According to r2SCAN molecular dynamics, one impact of a neutral 25 eV Cl atom on bare TiN(100) (incident along the normal, aimed at a point 0.1 Å from the highest Ti atom, on a line that passes 0.10 Å from Ti 0.2 Å below the top and 0.10 Å from N 2.2 Å below the top, slab at 0 K) (remark: not checked against measurements; one trajectory, not a mean) has a number of the slab's bonds left broken of 0.00. According to r2SCAN on HSE06 geometries, a Cu interstitial defect neighboring N at the O position in corundum (aluminium oxide) (charge +1, spin 1/2, about C1 symmetry, nucleus: O with 4 Al at 1.89 to 2.06 Å and 1 Cu at 2.03 Å, 2.03 Å from the atom with the most spin) (remark: in a test radical the isotropic part was over 25% off the all-electron value) has an isotropic ¹⁷O hyperfine coupling a of -22.4 MHz and an axial ¹⁷O hyperfine coupling b (A∥ = a + 2b) of -8.26 MHz. According to DD-PBE0 on HSE06 geometries, Li on Ga's site next to N on O's site in beta-Ga2O3 (C2/m) (charge +2, spin 1/2, on the Ga site with 4 O at a mean 1.84 Å and the O site with 3 Ga at a mean 1.87 Å, about C1 symmetry, nucleus: Ga with 4 O at 1.83 to 1.88 Å, 5.49 Å from the atom with the most spin) (remark: the isotropic part lacks core polarization) has an isotropic ⁶⁹Ga hyperfine coupling a of 5.49 MHz and an axial ⁶⁹Ga hyperfine coupling b (A∥ = a + 2b) of 0.49 MHz. According to LAK on r2SCAN geometries, an O atom (bonded to 2 In and 2 Zn; 3.12 Å from the defect) at an O vacancy holding one H (charge -1; as H on metal; the missing O was bonded to 1 In and 2 Zn; nearest metals Zn at 1.7 Å, In at 1.9 Å, Zn at 2.0 Å, Zn at 3.1 Å and Zn at 3.4 Å) in amorphous In-Zn oxide (In:Zn = 1:1) (remark: such values missed their lab check; a learned potential made the glass; it may ionize in a larger cell; metals trap two of the electrons, and in HSE06 such forms are almost never as stable as charge +1) has a quadrupole coupling C_Q of ¹⁷O of 2.35 MHz. According to r2SCAN+rVV10, one H2 molecule in HfAl2O5 in non-crystalline form (at one cell's bottleneck, in a ring of 3 Al, 2 Hf and 5 O atoms, centred 1.85 Å from the nearest atom of the undisturbed glass, closest contact H to O 1.79 Å, at the transition state) (remark: a learned potential made the glass; for the intact gas, which may also react with the glass) has a Bader charge of the molecule of -0.04 e, a bond length in the molecule of 0.739 Å, a largest displacement of an atom of the glass of 0.35 Å and a strain energy of the glass of 0.38 eV. According to r2SCAN+rVV10, layered hexagonal GaN co-doped with 8.33 cat% Li and 16.7 cat% Si, held flat (zero pressure, one Ga36Si8Li4N48 SQS) has an effective coordination number of Ga of 3.7, a mean bond length of Ga of 1.938 Å, an effective coordination number of Si of 4.1, a mean bond length of Si of 1.817 Å, an effective coordination number of Li of 4.1 and a mean bond length of Li of 2.028 Å. At the PBE0-D3(BJ)/SMD//B3LYP-D4 level, neutral-water hydrolysis of the Si-N bond of SiF2-NH in the SiF2NH(SiH2NH) ring (a silicon nitride cluster) (extra explicit H2O: 3, medium: pure water, mechanism: associative) (remark: this method missed its lab check; ωB97M-V's Si-N barriers are far below those from measured etch rates) shows a Gibbs energy barrier at 25 °C (largest rise from the reactants or any minimum reached first) of 29.0 kJ/mol and a log10 of the Eyring rate per bond in s⁻¹ (25 °C, in pure water) of 7.7. According to RPBE, Fe at a Σ = 19 (116)[1-10] symmetric tilt GB in body-centred cubic Mo (Γ = 1/0.61 atoms/nm²) (remark: the same calculation in r2SCAN missed its lab check) has a segregation energy from a substitutional site in bulk Mo (negative if bound) (most stable site) of -1.11 eV.